DFT results

[PBEsol] In2S3, substitutional arsenic on the sulfur site (site 3 of 3) in a sheet, 1/12 substitution (remark: doubtful): CBM depth below vacuum = 5.7 eV
[HSE06] MgSc3Pd2 in P4/mmm (remark: doubtful: it includes the strain energy of another functional's geometry): formation energy = -0.7 eV per atom
[PBEsol] La2ZrO5 in Cmcm, neutral lanthanum vacancy, 32-atom supercell: net spin magnetization integrated over the cell = 1 μB, largest local magnetic moment (spin contribution) = 0.533 μB
[HSE06+D3(BJ)] Ti2SbTe2 in R-3m, 2D form, layer count 2: E_vac − E_F = 4.7 eV
[WC] ScZrF6 in Fm-3m, substitutional hafnium on the zirconium site, 1/4 substitution: density of states within about 0.4 eV of the Fermi energy = 0.540 states/eV per atom
[PET-OMAD-S (machine-learned potential)] Pb3Cd3S5Se in P1, neutral S-on-Pb antisite (site 1 of 3), 24-atom cell, from the pure elements: formation energy E_f = 2.0 eV
[HSE06] Ba2Ag (101) surface in I4/mmm, 11.7 Å thick film: E_vac − E_F = 2.3 eV
[r2SCAN+D3(BJ)] Al3GaS4F4 in P3m1: formation energy = -2.1 eV per atom
[HISS] Ir4CuAl5 (110) surface in P4/mmm, 8.4 Å thick film: density of states within about 0.2 eV of the Fermi energy = 0.295 states/eV per atom
[HSE06] Fr2TeS2 in Cmc2_1: computed energy gap = 2.2 eV
[PET-MAD-S 1.6 (machine-learned potential)] BaSr4Ca in P4/mmm, (110) surface, 13.3 Å film (remark: doubtful: the cells may differ in a second way, such as a distortion that only some of them made, so their differences needn't come from the stated change): surface energy = 0.4 J/m²
[BEEF-vdW] ThCr2Si2-type TbFe2Ge2 (100) surface, 7.9 Å thick film (remark: doubtful: it includes the strain energy of another functional's geometry): surface energy = 1.5 J/m²